Within DFT (r2SCAN), GaAl3P4 [P-43m] is found to have a root mean square displacement (RMSD) of aluminum atoms along a single axis at 0 K of 5.1 pm, a root mean square displacement (RMSD) of aluminum atoms along a single axis at 300 K of 8.2 pm, a root mean square displacement (RMSD) of phosphorus atoms along a single axis at 0 K of 4.7 pm, a root mean square displacement (RMSD) of phosphorus atoms along a single axis at 300 K of 7.8 pm, a root mean square displacement (RMSD) of gallium atoms along a single axis at 0 K of 4.2 pm and a root mean square displacement (RMSD) of gallium atoms along a single axis at 300 K of 8.3 pm.
Within DFT (r2SCAN), Mg$_{2}$O$_{8}$P$_{2}$Sr [P$\bar{3}$, trigonal] is found to have a root mean square displacement (RMSD) of oxygen atoms along a single axis at 0 K of 6.4 pm, a root mean square displacement (RMSD) of oxygen atoms along a single axis at 300 K of 12.0 pm, a root mean square displacement (RMSD) of magnesium atoms along a single axis at 0 K of 5.2 pm, a root mean square displacement (RMSD) of magnesium atoms along a single axis at 300 K of 9.5 pm, a root mean square displacement (RMSD) of phosphorus atoms along a single axis at 0 K of 4.3 pm and a root mean square displacement (RMSD) of phosphorus atoms along a single axis at 300 K of 8.7 pm.
Within DFT (r2SCAN), AlB$_{6}$O$_{18}$Sr$_{6}$Y [R$\bar{3}$, rhombohedral] is found to have a root mean square displacement (RMSD) of strontium atoms along a single axis at 0 K of 4.0 pm, a root mean square displacement (RMSD) of strontium atoms along a single axis at 300 K of 8.4 pm, a root mean square displacement (RMSD) of yttrium atoms along a single axis at 0 K of 3.7 pm and a root mean square displacement (RMSD) of yttrium atoms along a single axis at 300 K of 7.4 pm.
Sc$_{2}$Se$_{2}$Te [Immm, orthorhombic] was studied in DFT (r2SCAN), where its root mean square displacement (RMSD) of scandium atoms along a single axis at 0 K equals 4.8 pm, its root mean square displacement (RMSD) of scandium atoms along a single axis at 300 K equals 9.5 pm, its root mean square displacement (RMSD) of selenium atoms along a single axis at 0 K equals 4.2 pm, its root mean square displacement (RMSD) of selenium atoms along a single axis at 300 K equals 9.2 pm, its root mean square displacement (RMSD) of tellurium atoms along a single axis at 0 K equals 4.5 pm and its root mean square displacement (RMSD) of tellurium atoms along a single axis at 300 K equals 13.6 pm.
AlPSZn [R3m, rhombohedral] was studied in DFT (r2SCAN), where its root mean square displacement (RMSD) of aluminum atoms along a single axis at 0 K equals 5.1 pm, its root mean square displacement (RMSD) of aluminum atoms along a single axis at 300 K equals 8.7 pm, its root mean square displacement (RMSD) of phosphorus atoms along a single axis at 0 K equals 4.8 pm, its root mean square displacement (RMSD) of phosphorus atoms along a single axis at 300 K equals 8.4 pm, its root mean square displacement (RMSD) of sulfur atoms along a single axis at 0 K equals 4.9 pm and its root mean square displacement (RMSD) of sulfur atoms along a single axis at 300 K equals 8.8 pm.
Within DFT (r2SCAN), orthorhombic HfO$_{3}$Sr [Pnma, orthorhombic] is found to have a root mean square displacement (RMSD) of oxygen atoms along a single axis at 0 K of 5.9 pm, a root mean square displacement (RMSD) of oxygen atoms along a single axis at 300 K of 8.7 pm, a root mean square displacement (RMSD) of strontium atoms along a single axis at 0 K of 4.1 pm, a root mean square displacement (RMSD) of strontium atoms along a single axis at 300 K of 8.5 pm, a root mean square displacement (RMSD) of hafnium atoms along a single axis at 0 K of 2.6 pm and a root mean square displacement (RMSD) of hafnium atoms along a single axis at 300 K of 5.3 pm.
cubic pyrochlore Ca$_{2}$O$_{7}$Ta$_{2}$ was studied in DFT (r2SCAN), where its root mean square displacement (RMSD) of oxygen atoms along a single axis at 0 K equals 5.6 pm, its root mean square displacement (RMSD) of oxygen atoms along a single axis at 300 K equals 7.9 pm, its root mean square displacement (RMSD) of calcium atoms along a single axis at 0 K equals 5.4 pm, its root mean square displacement (RMSD) of calcium atoms along a single axis at 300 K equals 10.1 pm, its root mean square displacement (RMSD) of tantalum atoms along a single axis at 0 K equals 2.7 pm and its root mean square displacement (RMSD) of tantalum atoms along a single axis at 300 K equals 5.8 pm.
PRhSe [P2$_{1}$3, cubic] was studied in DFT (r2SCAN), where its root mean square displacement (RMSD) of phosphorus atoms along a single axis at 0 K equals 4.2 pm, its root mean square displacement (RMSD) of phosphorus atoms along a single axis at 300 K equals 5.9 pm, its root mean square displacement (RMSD) of selenium atoms along a single axis at 0 K equals 3.4 pm, its root mean square displacement (RMSD) of selenium atoms along a single axis at 300 K equals 5.7 pm, its root mean square displacement (RMSD) of rhodium atoms along a single axis at 0 K equals 3.0 pm and its root mean square displacement (RMSD) of rhodium atoms along a single axis at 300 K equals 5.2 pm.
Within DFT (r2SCAN), Ag$_{2}$MgS$_{4}$Sn [I$\bar{4}$, tetragonal] is found to have a root mean square displacement (RMSD) of magnesium atoms along a single axis at 0 K of 6.2 pm, a root mean square displacement (RMSD) of magnesium atoms along a single axis at 300 K of 12.9 pm, a root mean square displacement (RMSD) of sulfur atoms along a single axis at 0 K of 5.6 pm, a root mean square displacement (RMSD) of sulfur atoms along a single axis at 300 K of 12.9 pm, a root mean square displacement (RMSD) of silver atoms along a single axis at 0 K of 5.8 pm and a root mean square displacement (RMSD) of silver atoms along a single axis at 300 K of 19.0 pm.
elpasolite Cs2NaScF6 [Fm-3m] was studied in DFT (r2SCAN) (remark: The zero-point shift is larger than 1.5 eV, far beyond any that we have tested, so it's doubtful), where its root mean square displacement (RMSD) of fluorine atoms along a single axis at 0 K equals 6.8 pm, its root mean square displacement (RMSD) of fluorine atoms along a single axis at 300 K equals 12.1 pm, its root mean square displacement (RMSD) of sodium atoms along a single axis at 0 K equals 6.9 pm, its root mean square displacement (RMSD) of sodium atoms along a single axis at 300 K equals 12.3 pm, its root mean square displacement (RMSD) of scandium atoms along a single axis at 0 K equals 4.4 pm and its root mean square displacement (RMSD) of scandium atoms along a single axis at 300 K equals 8.9 pm.
Al$_{4}$GaSb$_{5}$ [Imm2, orthorhombic] was studied in DFT (r2SCAN), where its root mean square displacement (RMSD) of aluminum atoms along a single axis at 0 K equals 5.4 pm, its root mean square displacement (RMSD) of aluminum atoms along a single axis at 300 K equals 10.6 pm, its root mean square displacement (RMSD) of gallium atoms along a single axis at 0 K equals 4.5 pm, its root mean square displacement (RMSD) of gallium atoms along a single axis at 300 K equals 10.7 pm, its root mean square displacement (RMSD) of antimony atoms along a single axis at 0 K equals 3.9 pm and its root mean square displacement (RMSD) of antimony atoms along a single axis at 300 K equals 9.9 pm.
Within DFT (r2SCAN), Zn4Se3S [P-43m] is found to have a root mean square displacement (RMSD) of sulfur atoms along a single axis at 0 K of 5.0 pm, a root mean square displacement (RMSD) of sulfur atoms along a single axis at 300 K of 9.2 pm, a root mean square displacement (RMSD) of zinc atoms along a single axis at 0 K of 4.8 pm, a root mean square displacement (RMSD) of zinc atoms along a single axis at 300 K of 10.9 pm, a root mean square displacement (RMSD) of selenium atoms along a single axis at 0 K of 4.1 pm and a root mean square displacement (RMSD) of selenium atoms along a single axis at 300 K of 9.3 pm.
CuAu-ordered CuInS$_{2}$ [P$\bar{4}$m2, tetragonal] was studied in DFT (r2SCAN), where its root mean square displacement (RMSD) of sulfur atoms along a single axis at 0 K equals 5.1 pm, its root mean square displacement (RMSD) of sulfur atoms along a single axis at 300 K equals 9.9 pm, its root mean square displacement (RMSD) of copper atoms along a single axis at 0 K equals 5.6 pm, its root mean square displacement (RMSD) of copper atoms along a single axis at 300 K equals 13.5 pm, its root mean square displacement (RMSD) of indium atoms along a single axis at 0 K equals 4.1 pm and its root mean square displacement (RMSD) of indium atoms along a single axis at 300 K equals 10.2 pm.
Within DFT (r2SCAN), beta-CaO$_{3}$Si [P$\bar{1}$, triclinic] is found to have a root mean square displacement (RMSD) of oxygen atoms along a single axis at 0 K of 5.9 pm, a root mean square displacement (RMSD) of oxygen atoms along a single axis at 300 K of 9.3 pm, a root mean square displacement (RMSD) of silicon atoms along a single axis at 0 K of 4.1 pm, a root mean square displacement (RMSD) of silicon atoms along a single axis at 300 K of 6.9 pm, a root mean square displacement (RMSD) of calcium atoms along a single axis at 0 K of 4.7 pm and a root mean square displacement (RMSD) of calcium atoms along a single axis at 300 K of 8.1 pm.
mullite-type Al$_{4}$Bi$_{2}$O$_{9}$ was studied in DFT (r2SCAN), where its root mean square displacement (RMSD) of oxygen atoms along a single axis at 0 K equals 5.4 pm, its root mean square displacement (RMSD) of oxygen atoms along a single axis at 300 K equals 7.9 pm, its root mean square displacement (RMSD) of aluminum atoms along a single axis at 0 K equals 4.2 pm, its root mean square displacement (RMSD) of aluminum atoms along a single axis at 300 K equals 6.2 pm, its root mean square displacement (RMSD) of bismuth atoms along a single axis at 0 K equals 3.0 pm and its root mean square displacement (RMSD) of bismuth atoms along a single axis at 300 K equals 7.0 pm.
Within DFT (r2SCAN), chalcopyrite AgAlSe$_{2}$ is found to have a root mean square displacement (RMSD) of aluminum atoms along a single axis at 0 K of 5.3 pm, a root mean square displacement (RMSD) of aluminum atoms along a single axis at 300 K of 10.9 pm, a root mean square displacement (RMSD) of selenium atoms along a single axis at 0 K of 4.5 pm, a root mean square displacement (RMSD) of selenium atoms along a single axis at 300 K of 12.0 pm, a root mean square displacement (RMSD) of silver atoms along a single axis at 0 K of 5.6 pm and a root mean square displacement (RMSD) of silver atoms along a single axis at 300 K of 17.9 pm.
CdZn4Se4S [Imm2] was studied in DFT (r2SCAN), where its root mean square displacement (RMSD) of sulfur atoms along a single axis at 0 K equals 5.1 pm, its root mean square displacement (RMSD) of sulfur atoms along a single axis at 300 K equals 10.6 pm, its root mean square displacement (RMSD) of zinc atoms along a single axis at 0 K equals 4.9 pm, its root mean square displacement (RMSD) of zinc atoms along a single axis at 300 K equals 11.6 pm, its root mean square displacement (RMSD) of selenium atoms along a single axis at 0 K equals 4.2 pm and its root mean square displacement (RMSD) of selenium atoms along a single axis at 300 K equals 10.1 pm.
CsSm2CuSe4 [Cmcm] was studied in DFT (r2SCAN), where its root mean square displacement (RMSD) of samarium atoms along a single axis at 0 K equals 3.7 pm and its root mean square displacement (RMSD) of samarium atoms along a single axis at 300 K equals 9.6 pm.
Within DFT (r2SCAN), low quartz (O$_{2}$Si) is found to have a root mean square displacement (RMSD) of oxygen atoms along a single axis at 0 K of 5.9 pm, a root mean square displacement (RMSD) of oxygen atoms along a single axis at 300 K of 10.0 pm, a root mean square displacement (RMSD) of silicon atoms along a single axis at 0 K of 4.2 pm and a root mean square displacement (RMSD) of silicon atoms along a single axis at 300 K of 7.1 pm.
Within DFT (r2SCAN), Ba2InTaO6 [Fm-3m] is found to have a root mean square displacement (RMSD) of tantalum atoms along a single axis at 0 K of 2.6 pm and a root mean square displacement (RMSD) of tantalum atoms along a single axis at 300 K of 5.1 pm.
Within DFT (r2SCAN), AcN$_{6}$TmW$_{2}$ [C2/c, monoclinic] is found to have a root mean square displacement (RMSD) of nitrogen atoms along a single axis at 0 K of 5.6 pm, a root mean square displacement (RMSD) of nitrogen atoms along a single axis at 300 K of 8.3 pm, a root mean square displacement (RMSD) of thulium atoms along a single axis at 0 K of 3.0 pm, a root mean square displacement (RMSD) of thulium atoms along a single axis at 300 K of 6.8 pm, a root mean square displacement (RMSD) of tungsten atoms along a single axis at 0 K of 2.7 pm and a root mean square displacement (RMSD) of tungsten atoms along a single axis at 300 K of 5.9 pm.
Within DFT (r2SCAN), Ag$_{2}$CdS$_{2}$Se$_{2}$Sn [C2, monoclinic] is found to have a root mean square displacement (RMSD) of cadmium atoms along a single axis at 0 K of 5.0 pm, a root mean square displacement (RMSD) of cadmium atoms along a single axis at 300 K of 16.0 pm, a root mean square displacement (RMSD) of tin atoms along a single axis at 0 K of 4.1 pm and a root mean square displacement (RMSD) of tin atoms along a single axis at 300 K of 12.3 pm.
Ag$_{2}$AlGaO$_{4}$ [P$\bar{3}$m1, trigonal] was studied in DFT (r2SCAN), where its root mean square displacement (RMSD) of oxygen atoms along a single axis at 0 K equals 5.0 pm, its root mean square displacement (RMSD) of oxygen atoms along a single axis at 300 K equals 7.2 pm, its root mean square displacement (RMSD) of aluminum atoms along a single axis at 0 K equals 4.3 pm, its root mean square displacement (RMSD) of aluminum atoms along a single axis at 300 K equals 6.6 pm, its root mean square displacement (RMSD) of gallium atoms along a single axis at 0 K equals 3.5 pm and its root mean square displacement (RMSD) of gallium atoms along a single axis at 300 K equals 6.6 pm.
S$_{3}$SeZn$_{4}$ [P$\bar{4}$3m, cubic] was studied in DFT (r2SCAN), where its root mean square displacement (RMSD) of sulfur atoms along a single axis at 0 K equals 4.9 pm, its root mean square displacement (RMSD) of sulfur atoms along a single axis at 300 K equals 8.9 pm, its root mean square displacement (RMSD) of zinc atoms along a single axis at 0 K equals 4.7 pm, its root mean square displacement (RMSD) of zinc atoms along a single axis at 300 K equals 10.2 pm, its root mean square displacement (RMSD) of selenium atoms along a single axis at 0 K equals 4.1 pm and its root mean square displacement (RMSD) of selenium atoms along a single axis at 300 K equals 8.9 pm.
Ca$_{2}$HfO$_{4}$ [Pbam, orthorhombic] was studied in DFT (r2SCAN), where its root mean square displacement (RMSD) of oxygen atoms along a single axis at 0 K equals 5.4 pm, its root mean square displacement (RMSD) of oxygen atoms along a single axis at 300 K equals 7.5 pm, its root mean square displacement (RMSD) of calcium atoms along a single axis at 0 K equals 4.5 pm, its root mean square displacement (RMSD) of calcium atoms along a single axis at 300 K equals 7.4 pm, its root mean square displacement (RMSD) of hafnium atoms along a single axis at 0 K equals 2.8 pm and its root mean square displacement (RMSD) of hafnium atoms along a single axis at 300 K equals 6.3 pm.
Within DFT (r2SCAN), MgTe$_{2}$Zn [I$\bar{4}$2d, tetragonal] is found to have a root mean square displacement (RMSD) of magnesium atoms along a single axis at 0 K of 6.2 pm, a root mean square displacement (RMSD) of magnesium atoms along a single axis at 300 K of 13.1 pm, a root mean square displacement (RMSD) of zinc atoms along a single axis at 0 K of 5.1 pm, a root mean square displacement (RMSD) of zinc atoms along a single axis at 300 K of 12.9 pm, a root mean square displacement (RMSD) of tellurium atoms along a single axis at 0 K of 4.1 pm and a root mean square displacement (RMSD) of tellurium atoms along a single axis at 300 K of 11.4 pm.
Within DFT (r2SCAN), Cd$_{7}$HgTe$_{8}$ [F$\bar{4}$3m, cubic] is found to have a root mean square displacement (RMSD) of cadmium atoms along a single axis at 0 K of 4.9 pm, a root mean square displacement (RMSD) of cadmium atoms along a single axis at 300 K of 15.3 pm, a root mean square displacement (RMSD) of tellurium atoms along a single axis at 0 K of 4.3 pm, a root mean square displacement (RMSD) of tellurium atoms along a single axis at 300 K of 13.2 pm, a root mean square displacement (RMSD) of mercury atoms along a single axis at 0 K of 4.7 pm and a root mean square displacement (RMSD) of mercury atoms along a single axis at 300 K of 18.2 pm.
Within DFT (r2SCAN), As$_{3}$Mg$_{2}$PSi$_{2}$ [C2, monoclinic] is found to have a root mean square displacement (RMSD) of magnesium atoms along a single axis at 0 K of 6.0 pm, a root mean square displacement (RMSD) of magnesium atoms along a single axis at 300 K of 11.2 pm, a root mean square displacement (RMSD) of silicon atoms along a single axis at 0 K of 4.9 pm, a root mean square displacement (RMSD) of silicon atoms along a single axis at 300 K of 8.7 pm, a root mean square displacement (RMSD) of phosphorus atoms along a single axis at 0 K of 5.1 pm and a root mean square displacement (RMSD) of phosphorus atoms along a single axis at 300 K of 9.1 pm.
perovskite YGaO3 [Pnma] was studied in DFT (r2SCAN), where its root mean square displacement (RMSD) of oxygen atoms along a single axis at 0 K equals 5.3 pm, its root mean square displacement (RMSD) of oxygen atoms along a single axis at 300 K equals 7.2 pm, its root mean square displacement (RMSD) of gallium atoms along a single axis at 0 K equals 3.5 pm, its root mean square displacement (RMSD) of gallium atoms along a single axis at 300 K equals 5.8 pm, its root mean square displacement (RMSD) of yttrium atoms along a single axis at 0 K equals 3.5 pm and its root mean square displacement (RMSD) of yttrium atoms along a single axis at 300 K equals 6.5 pm.
AgCdCuSiTe$_{4}$ [I$\bar{4}$, tetragonal] was studied in DFT (r2SCAN), where its root mean square displacement (RMSD) of silicon atoms along a single axis at 0 K equals 5.1 pm, its root mean square displacement (RMSD) of silicon atoms along a single axis at 300 K equals 10.6 pm, its root mean square displacement (RMSD) of copper atoms along a single axis at 0 K equals 5.3 pm, its root mean square displacement (RMSD) of copper atoms along a single axis at 300 K equals 14.3 pm, its root mean square displacement (RMSD) of silver atoms along a single axis at 0 K equals 5.2 pm and its root mean square displacement (RMSD) of silver atoms along a single axis at 300 K equals 16.5 pm.
Cd$_{2}$SeTe [P$\bar{4}$m2, tetragonal] was studied in DFT (r2SCAN), where its root mean square displacement (RMSD) of selenium atoms along a single axis at 0 K equals 4.6 pm, its root mean square displacement (RMSD) of selenium atoms along a single axis at 300 K equals 12.8 pm, its root mean square displacement (RMSD) of cadmium atoms along a single axis at 0 K equals 4.8 pm, its root mean square displacement (RMSD) of cadmium atoms along a single axis at 300 K equals 14.9 pm, its root mean square displacement (RMSD) of tellurium atoms along a single axis at 0 K equals 4.2 pm and its root mean square displacement (RMSD) of tellurium atoms along a single axis at 300 K equals 12.9 pm.
Within DFT (r2SCAN), CuPt-ordered GaAlAs2 [R3m] is found to have a root mean square displacement (RMSD) of aluminum atoms along a single axis at 0 K of 5.1 pm, a root mean square displacement (RMSD) of aluminum atoms along a single axis at 300 K of 9.1 pm, a root mean square displacement (RMSD) of gallium atoms along a single axis at 0 K of 4.3 pm, a root mean square displacement (RMSD) of gallium atoms along a single axis at 300 K of 9.2 pm, a root mean square displacement (RMSD) of arsenic atoms along a single axis at 0 K of 4.0 pm and a root mean square displacement (RMSD) of arsenic atoms along a single axis at 300 K of 8.5 pm.